Relaxed structures from a DFT study of Rh(EtCp)(CO)2 adsorbed on Rh(111) precovered with 10.2 H per nm²

They can include metastable forms and reference structures, such as a clean host or a free molecule. Learned potentials proposed many of the starting structures, and made any amorphous part.

A slab (C9H25O2Rh101), relaxed in rev-vdW-DF2 with the first 50 atoms held:
137
Lattice="13.4753 0 0 -6.7377 11.67 0 0 0 27.5" pbc="T T F"
Rh 0 1.556 6
Rh 2.695 1.556 6
Rh 5.39 1.556 6
Rh 8.085 1.556 6
Rh 10.78 1.556 6
Rh -1.347 3.89 6
Rh 1.348 3.89 6
Rh 4.043 3.89 6
Rh 6.738 3.89 6
Rh 9.433 3.89 6
Rh -2.695 6.224 6
Rh 0 6.224 6
Rh 2.695 6.224 6
Rh 5.39 6.224 6
Rh 8.085 6.224 6
Rh -4.043 8.558 6
Rh -1.347 8.558 6
Rh 1.348 8.558 6
Rh 4.043 8.558 6
Rh 6.738 8.558 6
Rh -5.39 10.892 6
Rh -2.695 10.892 6
Rh 0 10.892 6
Rh 2.695 10.892 6
Rh 5.39 10.892 6
Rh 1.348 0.778 8.2
Rh 4.043 0.778 8.2
Rh 6.738 0.778 8.2
Rh 9.433 0.778 8.2
Rh 12.128 0.778 8.2
Rh 0 3.112 8.2
Rh 2.695 3.112 8.2
Rh 5.39 3.112 8.2
Rh 8.085 3.112 8.2
Rh 10.78 3.112 8.2
Rh -1.347 5.446 8.2
Rh 1.348 5.446 8.2
Rh 4.043 5.446 8.2
Rh 6.738 5.446 8.2
Rh 9.433 5.446 8.2
Rh -2.695 7.78 8.2
Rh 0 7.78 8.2
Rh 2.695 7.78 8.2
Rh 5.39 7.78 8.2
Rh 8.085 7.78 8.2
Rh -4.043 10.114 8.2
Rh -1.347 10.114 8.2
Rh 1.348 10.114 8.2
Rh 4.043 10.114 8.2
Rh 6.738 10.114 8.2
Rh -0.003 0.019 10.396
Rh 2.693 0 10.365
Rh 5.388 -0.001 10.378
Rh 10.78 -0.001 10.361
Rh 1.341 2.334 10.364
Rh 4.037 2.33 10.366
Rh 6.733 2.332 10.377
Rh 9.432 2.334 10.361
Rh 12.127 2.333 10.369
Rh -2.683 4.658 10.382
Rh -0.003 4.664 10.357
Rh 2.692 4.666 10.36
Rh 5.387 4.666 10.369
Rh 8.082 4.665 10.365
Rh -1.348 7.003 10.355
Rh 1.344 7.002 10.364
Rh 4.04 7.001 10.37
Rh 6.73 7 10.361
Rh 9.429 7 10.362
Rh -2.698 9.339 10.368
Rh -0.001 9.337 10.373
Rh 2.692 9.334 10.376
Rh 5.386 9.336 10.371
Rh 8.078 9.339 10.365
Rh 1.343 11.669 10.375
Rh 10.781 1.563 12.525
Rh 1.336 3.894 12.504
Rh 9.431 3.902 12.528
Rh -2.702 6.224 12.549
Rh -0.032 6.2 12.54
Rh 2.653 1.568 12.551
Rh 5.36 1.566 12.605
Rh 8.088 1.568 12.609
Rh 3.985 3.879 12.56
Rh 6.735 3.903 12.607
Rh 2.651 6.19 12.556
Rh 5.391 6.23 12.606
Rh 8.087 6.237 12.57
Rh -4.058 8.535 12.573
Rh -1.379 8.531 12.571
Rh 1.329 8.537 12.608
Rh 6.743 8.545 12.568
Rh 4.031 8.551 12.609
Rh -5.403 10.899 12.568
Rh -2.723 10.882 12.609
Rh -0.015 10.889 12.6
Rh 2.696 10.899 12.603
Rh 5.379 10.91 12.562
Rh -0.009 1.538 12.735
Rh -1.397 3.914 12.705
H 4 5.421 13.543
H 6.747 10.103 13.536
H 4.001 0.784 13.565
H 6.722 0.788 13.565
H 9.437 0.788 13.569
H 5.35 3.123 13.559
H 8.074 3.122 13.571
H 6.743 5.453 13.585
H 9.436 6.984 13.583
H -0.037 7.749 13.557
H 2.671 7.756 13.564
H 5.395 7.781 13.579
H -4.055 10.106 13.575
H -1.377 10.093 13.562
H 1.339 10.111 13.566
H 4.024 10.115 13.572
C -0.342 1.308 14.634
C -1.814 3.76 14.588
Rh 0.205 3.307 14.815
H 2.155 5.638 15.223
O 10.799 3.863 15.39
O 12.815 0.532 15.464
H 3.125 3.127 15.52
H -0.855 6.403 15.572
C 1.672 4.822 15.759
C 2.187 3.504 15.921
C 0.409 4.912 16.439
C -0.415 6.163 16.557
C 1.247 2.768 16.722
H 0.282 6.994 16.765
H 1.342 1.725 17.015
C 0.164 3.63 17.051
H -2.255 5.34 17.392
H -0.711 3.361 17.636
C -1.51 6.114 17.62
H -2.034 7.078 17.662
H -1.09 5.913 18.617

A slab (C9H25O2Rh101), relaxed in rev-vdW-DF2 with the first 50 atoms held:
137
Lattice="13.4753 0 0 -6.7377 11.67 0 0 0 27.5" pbc="T T F"
Rh 0 1.556 6
Rh 2.695 1.556 6
Rh 5.39 1.556 6
Rh 8.085 1.556 6
Rh 10.78 1.556 6
Rh -1.347 3.89 6
Rh 1.348 3.89 6
Rh 4.043 3.89 6
Rh 6.738 3.89 6
Rh 9.433 3.89 6
Rh -2.695 6.224 6
Rh 0 6.224 6
Rh 2.695 6.224 6
Rh 5.39 6.224 6
Rh 8.085 6.224 6
Rh -4.043 8.558 6
Rh -1.347 8.558 6
Rh 1.348 8.558 6
Rh 4.043 8.558 6
Rh 6.738 8.558 6
Rh -5.39 10.892 6
Rh -2.695 10.892 6
Rh 0 10.892 6
Rh 2.695 10.892 6
Rh 5.39 10.892 6
Rh 1.348 0.778 8.2
Rh 4.043 0.778 8.2
Rh 6.738 0.778 8.2
Rh 9.433 0.778 8.2
Rh 12.128 0.778 8.2
Rh 0 3.112 8.2
Rh 2.695 3.112 8.2
Rh 5.39 3.112 8.2
Rh 8.085 3.112 8.2
Rh 10.78 3.112 8.2
Rh -1.347 5.446 8.2
Rh 1.348 5.446 8.2
Rh 4.043 5.446 8.2
Rh 6.738 5.446 8.2
Rh 9.433 5.446 8.2
Rh -2.695 7.78 8.2
Rh 0 7.78 8.2
Rh 2.695 7.78 8.2
Rh 5.39 7.78 8.2
Rh 8.085 7.78 8.2
Rh -4.043 10.114 8.2
Rh -1.347 10.114 8.2
Rh 1.348 10.114 8.2
Rh 4.043 10.114 8.2
Rh 6.738 10.114 8.2
Rh -0.003 0.019 10.395
Rh 2.692 -0.001 10.365
Rh 5.389 -0.001 10.376
Rh 1.341 2.334 10.364
Rh 4.037 2.33 10.366
Rh 6.733 2.331 10.375
Rh 9.432 2.332 10.36
Rh 12.127 2.333 10.369
Rh -2.683 4.657 10.379
Rh -0.003 4.664 10.357
Rh 2.692 4.667 10.359
Rh 5.387 4.667 10.369
Rh 8.08 4.666 10.365
Rh -1.347 7.003 10.355
Rh 1.344 7.002 10.364
Rh 4.04 7.001 10.369
Rh 6.73 7.002 10.368
Rh 9.426 7.002 10.357
Rh -2.698 9.34 10.367
Rh 0 9.338 10.373
Rh 2.693 9.335 10.377
Rh 5.388 9.335 10.374
Rh 8.077 9.339 10.371
Rh 1.344 11.668 10.374
Rh 4.043 11.668 10.361
Rh 10.78 1.565 12.525
Rh 1.336 3.894 12.502
Rh 9.434 3.913 12.533
Rh -2.712 6.226 12.517
Rh -0.032 6.2 12.542
Rh 2.653 1.568 12.552
Rh 5.36 1.565 12.604
Rh 8.089 1.569 12.608
Rh 3.985 3.878 12.561
Rh 6.733 3.901 12.602
Rh 2.647 6.19 12.558
Rh 5.377 6.222 12.608
Rh 8.109 6.217 12.568
Rh -4.029 8.527 12.569
Rh -1.388 8.521 12.577
Rh 1.326 8.538 12.607
Rh 4.029 8.549 12.606
Rh 6.732 8.553 12.611
Rh -5.403 10.916 12.57
Rh -2.723 10.884 12.605
Rh -0.016 10.888 12.599
Rh 2.695 10.9 12.603
Rh 5.38 10.912 12.56
Rh -0.011 1.543 12.737
Rh -1.398 3.917 12.706
H 6.738 10.118 13.547
H 4.004 0.783 13.564
H 6.72 0.788 13.564
H 9.437 0.789 13.57
H 5.352 3.12 13.558
H 8.074 3.124 13.566
H 3.995 5.419 13.552
H 6.751 5.445 13.569
H -0.038 7.746 13.561
H 2.666 7.756 13.563
H 5.378 7.782 13.588
H 8.116 7.76 13.568
H -4.044 10.102 13.559
H -1.38 10.091 13.559
H 1.339 10.111 13.567
H 4.024 10.116 13.568
C -0.34 1.317 14.638
C -1.814 3.762 14.589
Rh 0.205 3.317 14.815
H 2.095 5.695 15.235
O 10.799 3.864 15.391
O 12.821 0.542 15.471
H 3.141 3.211 15.481
H -0.928 6.375 15.643
C 1.643 4.858 15.764
C 2.198 3.554 15.899
C 0.387 4.902 16.464
C -0.467 6.128 16.616
C 1.288 2.777 16.696
H 0.212 6.973 16.83
H 1.417 1.733 16.97
C 0.185 3.604 17.055
H -2.27 5.241 17.466
H -0.673 3.3 17.648
C -1.542 6.03 17.696
H -2.091 6.979 17.766
H -1.1 5.822 18.681

A slab (C9H25O2Rh101), relaxed in rev-vdW-DF2 with the first 50 atoms held:
137
Lattice="13.4753 0 0 -6.7377 11.67 0 0 0 27.5" pbc="T T F"
Rh 0 1.556 6
Rh 2.695 1.556 6
Rh 5.39 1.556 6
Rh 8.085 1.556 6
Rh 10.78 1.556 6
Rh -1.347 3.89 6
Rh 1.348 3.89 6
Rh 4.043 3.89 6
Rh 6.738 3.89 6
Rh 9.433 3.89 6
Rh -2.695 6.224 6
Rh 0 6.224 6
Rh 2.695 6.224 6
Rh 5.39 6.224 6
Rh 8.085 6.224 6
Rh -4.043 8.558 6
Rh -1.347 8.558 6
Rh 1.348 8.558 6
Rh 4.043 8.558 6
Rh 6.738 8.558 6
Rh -5.39 10.892 6
Rh -2.695 10.892 6
Rh 0 10.892 6
Rh 2.695 10.892 6
Rh 5.39 10.892 6
Rh 1.348 0.778 8.2
Rh 4.043 0.778 8.2
Rh 6.738 0.778 8.2
Rh 9.433 0.778 8.2
Rh 12.128 0.778 8.2
Rh 0 3.112 8.2
Rh 2.695 3.112 8.2
Rh 5.39 3.112 8.2
Rh 8.085 3.112 8.2
Rh 10.78 3.112 8.2
Rh -1.347 5.446 8.2
Rh 1.348 5.446 8.2
Rh 4.043 5.446 8.2
Rh 6.738 5.446 8.2
Rh 9.433 5.446 8.2
Rh -2.695 7.78 8.2
Rh 0 7.78 8.2
Rh 2.695 7.78 8.2
Rh 5.39 7.78 8.2
Rh 8.085 7.78 8.2
Rh -4.043 10.114 8.2
Rh -1.347 10.114 8.2
Rh 1.348 10.114 8.2
Rh 4.043 10.114 8.2
Rh 6.738 10.114 8.2
Rh -0.003 0.018 10.394
Rh -1.348 2.332 10.37
Rh 1.34 2.334 10.364
Rh 4.036 2.33 10.366
Rh 6.731 2.331 10.366
Rh 9.433 2.332 10.351
Rh -2.681 4.658 10.389
Rh -0.004 4.664 10.359
Rh 2.692 4.667 10.359
Rh 5.385 4.669 10.366
Rh 8.081 4.668 10.364
Rh -1.349 7.003 10.354
Rh 1.343 7.002 10.364
Rh 4.04 7.001 10.369
Rh 6.732 7.001 10.371
Rh 9.427 7 10.365
Rh -2.699 9.338 10.367
Rh -0.001 9.337 10.373
Rh 2.693 9.334 10.377
Rh 5.388 9.335 10.374
Rh 8.078 9.337 10.371
Rh -4.046 11.669 10.366
Rh -1.351 11.668 10.375
Rh 1.344 11.666 10.371
Rh 4.043 11.667 10.361
Rh 10.768 1.572 12.521
Rh 1.336 3.894 12.502
Rh 9.408 3.866 12.535
Rh -2.685 6.238 12.545
Rh -0.033 6.2 12.54
Rh 2.655 1.569 12.55
Rh 5.372 1.571 12.602
Rh 8.084 1.598 12.573
Rh 3.984 3.878 12.564
Rh 6.745 3.878 12.569
Rh 2.647 6.19 12.557
Rh 5.374 6.215 12.609
Rh 8.085 6.215 12.603
Rh -4.031 8.54 12.571
Rh -1.389 8.526 12.576
Rh 1.327 8.541 12.607
Rh 4.028 8.551 12.607
Rh 6.728 8.555 12.607
Rh -5.404 10.915 12.571
Rh -2.721 10.888 12.604
Rh -0.013 10.892 12.598
Rh 2.691 10.904 12.607
Rh 5.376 10.913 12.559
Rh -0.01 1.54 12.735
Rh -1.391 3.906 12.724
H 9.436 5.459 13.534
H 6.734 10.121 13.545
H 4.01 0.788 13.559
H 6.729 0.804 13.556
H 9.427 0.809 13.557
H 5.368 3.116 13.555
H 3.992 5.418 13.555
H 6.744 5.426 13.57
H -0.037 7.75 13.557
H 2.665 7.757 13.563
H 5.38 7.777 13.584
H 8.098 7.774 13.57
H -4.044 10.109 13.564
H -1.374 10.101 13.558
H 1.338 10.113 13.569
H 4.022 10.121 13.57
C -0.304 1.298 14.639
C -1.795 3.709 14.606
Rh 0.234 3.3 14.817
H 2.12 5.679 15.23
O 10.826 3.77 15.421
O 12.871 0.52 15.474
H 3.165 3.196 15.499
H -0.908 6.356 15.611
C 1.666 4.846 15.763
C 2.219 3.543 15.911
C 0.406 4.895 16.456
C -0.451 6.121 16.59
C 1.306 2.773 16.71
H 0.223 6.971 16.797
H 1.432 1.731 16.993
C 0.202 3.602 17.057
H -2.258 5.239 17.438
H -0.661 3.303 17.646
C -1.534 6.033 17.663
H -2.085 6.981 17.718
H -1.098 5.837 18.654

A slab (C9H25O2Rh101), relaxed in rev-vdW-DF2 with the first 50 atoms held:
137
Lattice="13.4753 0 0 -6.7377 11.67 0 0 0 27.5" pbc="T T F"
Rh 0 1.556 6
Rh 2.695 1.556 6
Rh 5.39 1.556 6
Rh 8.085 1.556 6
Rh 10.78 1.556 6
Rh -1.347 3.89 6
Rh 1.348 3.89 6
Rh 4.043 3.89 6
Rh 6.738 3.89 6
Rh 9.433 3.89 6
Rh -2.695 6.224 6
Rh 0 6.224 6
Rh 2.695 6.224 6
Rh 5.39 6.224 6
Rh 8.085 6.224 6
Rh -4.043 8.558 6
Rh -1.347 8.558 6
Rh 1.348 8.558 6
Rh 4.043 8.558 6
Rh 6.738 8.558 6
Rh -5.39 10.892 6
Rh -2.695 10.892 6
Rh 0 10.892 6
Rh 2.695 10.892 6
Rh 5.39 10.892 6
Rh 1.348 0.778 8.2
Rh 4.043 0.778 8.2
Rh 6.738 0.778 8.2
Rh 9.433 0.778 8.2
Rh 12.128 0.778 8.2
Rh 0 3.112 8.2
Rh 2.695 3.112 8.2
Rh 5.39 3.112 8.2
Rh 8.085 3.112 8.2
Rh 10.78 3.112 8.2
Rh -1.347 5.446 8.2
Rh 1.348 5.446 8.2
Rh 4.043 5.446 8.2
Rh 6.738 5.446 8.2
Rh 9.433 5.446 8.2
Rh -2.695 7.78 8.2
Rh 0 7.78 8.2
Rh 2.695 7.78 8.2
Rh 5.39 7.78 8.2
Rh 8.085 7.78 8.2
Rh -4.043 10.114 8.2
Rh -1.347 10.114 8.2
Rh 1.348 10.114 8.2
Rh 4.043 10.114 8.2
Rh 6.738 10.114 8.2
Rh 4.045 11.669 10.346
Rh 8.084 -0.001 10.362
Rh -1.34 2.335 10.363
Rh 1.352 2.335 10.365
Rh 4.043 2.33 10.374
Rh 6.736 2.332 10.365
Rh 9.434 2.334 10.362
Rh -2.691 4.668 10.375
Rh 0.002 4.669 10.376
Rh 2.696 4.667 10.377
Rh 5.392 4.668 10.365
Rh 8.087 4.668 10.365
Rh -4.041 7.003 10.361
Rh -1.344 7 10.376
Rh 1.348 7 10.376
Rh 4.043 7 10.365
Rh 6.738 7.022 10.381
Rh -5.391 9.337 10.37
Rh -2.695 9.336 10.36
Rh 0.001 9.333 10.377
Rh 2.698 9.33 10.363
Rh 5.395 9.336 10.358
Rh -6.734 11.668 10.359
Rh -4.059 11.661 10.394
Rh -1.348 11.669 10.373
Rh -0.003 1.526 12.548
Rh 10.784 1.511 12.528
Rh 5.42 6.233 12.538
Rh 8.058 6.223 12.535
Rh -4.058 8.565 12.528
Rh 4.07 8.575 12.549
Rh 2.739 10.914 12.527
Rh 5.371 10.905 12.501
Rh 2.671 1.54 12.569
Rh 8.113 1.542 12.573
Rh 5.399 1.56 12.608
Rh -1.353 3.866 12.608
Rh 1.346 3.873 12.606
Rh 4.058 3.899 12.603
Rh 6.739 3.913 12.573
Rh 9.421 3.875 12.602
Rh -2.716 6.231 12.608
Rh -0.001 6.224 12.6
Rh 2.714 6.238 12.61
Rh -1.362 8.568 12.603
Rh 1.369 8.572 12.608
Rh -2.711 10.884 12.558
Rh 0.021 10.903 12.606
Rh 6.734 8.523 12.71
Rh -5.383 10.898 12.728
H 4.035 0.792 13.542
H 6.759 0.776 13.579
H -0.001 3.083 13.571
H 2.69 3.108 13.565
H 5.394 3.132 13.578
H 8.09 3.114 13.567
H 10.773 3.066 13.556
H -1.366 5.439 13.565
H 1.352 5.447 13.567
H 9.419 5.439 13.561
H 4.064 5.457 13.567
H -2.716 7.791 13.57
H -0.002 7.795 13.564
H 2.721 7.796 13.574
H -1.341 10.112 13.564
H 1.389 10.139 13.561
C 7.028 8.241 14.604
C -5.022 10.731 14.629
Rh 6.448 10.229 14.82
H 10.644 0.238 15.017
O 7.337 7.433 15.41
O -4.157 10.851 15.426
C 4.621 11.364 15.634
H 3.759 9.291 15.71
C 4.541 9.989 16.004
H -0.562 1.246 16.096
C 12.554 0.224 16.21
C 5.647 9.703 16.882
C 6.426 10.878 17.042
H 5.859 8.735 17.329
H 1.582 0.08 17.459
H -4.825 9.221 17.498
C -5.875 11.076 17.946
C -5.18 9.784 18.372
H -6.24 11.618 18.838
H 7.622 9.134 18.951
H -4.312 10.01 19.005

A slab (C9H25O2Rh101), relaxed in rev-vdW-DF2 with the first 50 atoms held:
137
Lattice="13.4753 0 0 -6.7377 11.67 0 0 0 27.5" pbc="T T F"
Rh 0 1.556 6
Rh 2.695 1.556 6
Rh 5.39 1.556 6
Rh 8.085 1.556 6
Rh 10.78 1.556 6
Rh -1.347 3.89 6
Rh 1.348 3.89 6
Rh 4.043 3.89 6
Rh 6.738 3.89 6
Rh 9.433 3.89 6
Rh -2.695 6.224 6
Rh 0 6.224 6
Rh 2.695 6.224 6
Rh 5.39 6.224 6
Rh 8.085 6.224 6
Rh -4.043 8.558 6
Rh -1.347 8.558 6
Rh 1.348 8.558 6
Rh 4.043 8.558 6
Rh 6.738 8.558 6
Rh -5.39 10.892 6
Rh -2.695 10.892 6
Rh 0 10.892 6
Rh 2.695 10.892 6
Rh 5.39 10.892 6
Rh 1.348 0.778 8.2
Rh 4.043 0.778 8.2
Rh 6.738 0.778 8.2
Rh 9.433 0.778 8.2
Rh 12.128 0.778 8.2
Rh 0 3.112 8.2
Rh 2.695 3.112 8.2
Rh 5.39 3.112 8.2
Rh 8.085 3.112 8.2
Rh 10.78 3.112 8.2
Rh -1.347 5.446 8.2
Rh 1.348 5.446 8.2
Rh 4.043 5.446 8.2
Rh 6.738 5.446 8.2
Rh 9.433 5.446 8.2
Rh -2.695 7.78 8.2
Rh 0 7.78 8.2
Rh 2.695 7.78 8.2
Rh 5.39 7.78 8.2
Rh 8.085 7.78 8.2
Rh -4.043 10.114 8.2
Rh -1.347 10.114 8.2
Rh 1.348 10.114 8.2
Rh 4.043 10.114 8.2
Rh 6.738 10.114 8.2
Rh 6.741 2.334 10.35
Rh 1.353 6.999 10.347
Rh 2.695 -0.001 10.363
Rh 8.093 -0.001 10.362
Rh 10.778 0.026 10.41
Rh 13.468 0.005 10.362
Rh 1.343 2.335 10.358
Rh 4.041 2.335 10.361
Rh 9.444 2.331 10.379
Rh 12.119 2.339 10.4
Rh -0.017 4.657 10.4
Rh 2.691 4.664 10.366
Rh 5.391 4.667 10.351
Rh 8.099 4.663 10.378
Rh 10.78 4.659 10.383
Rh -4.038 6.999 10.363
Rh -1.347 6.996 10.363
Rh 4.044 7.002 10.36
Rh 6.738 7 10.351
Rh -2.695 9.333 10.361
Rh 0.001 9.333 10.363
Rh 2.699 9.335 10.358
Rh 5.388 9.335 10.357
Rh 8.085 9.333 10.354
Rh -1.345 11.668 10.362
Rh 5.413 1.566 12.539
Rh 6.71 3.893 12.539
Rh 1.348 8.525 12.539
Rh -5.389 10.86 12.54
Rh 0.009 1.548 12.555
Rh 8.035 1.542 12.554
Rh 2.707 1.555 12.595
Rh 1.365 3.882 12.557
Rh 4.084 3.88 12.57
Rh 9.433 3.877 12.607
Rh -2.686 6.238 12.591
Rh 5.41 6.202 12.559
Rh 8.052 6.218 12.553
Rh 0.029 6.27 12.559
Rh 2.697 6.263 12.574
Rh 4.027 8.547 12.568
Rh -4.054 8.6 12.571
Rh -1.334 8.56 12.569
Rh 6.744 8.575 12.567
Rh -2.709 10.888 12.573
Rh -0.014 10.902 12.576
Rh 2.674 10.86 12.586
Rh 5.421 10.855 12.555
Rh -1.29 3.878 12.788
Rh 10.755 1.552 12.96
H 1.374 0.753 13.542
H 8.011 3.087 13.535
H 4.072 5.447 13.546
H 1.356 5.504 13.547
H 9.377 5.461 13.488
H -2.689 7.821 13.547
H 5.391 7.77 13.535
H 9.22 0.659 13.573
H 12.288 0.658 13.557
H 4.053 0.782 13.551
H 2.734 3.094 13.555
H -1.306 5.643 13.56
H 8.071 7.797 13.551
H -1.355 10.113 13.56
H 1.33 10.089 13.551
H 4.053 10.101 13.552
C -0.785 3.48 14.651
C 10.76 1.545 14.962
Rh 10.694 3.541 15.031
O 0.159 3.368 15.354
H -3.6 6.519 15.544
H 7.9 4.674 15.619
O 10.775 0.708 15.793
C 9.922 5.549 16.035
C 8.881 4.582 16.079
H -0.845 6.315 16.077
C -2.416 5.037 16.748
C 9.364 3.454 16.817
H 8.808 2.544 17.029
C -1.148 5.788 16.998
C 10.701 3.742 17.25
H -0.342 5.083 17.244
H 11.338 3.09 17.842
H -2.104 7.545 17.886
C -1.326 6.81 18.133
H -0.386 7.353 18.305
H -1.613 6.313 19.071
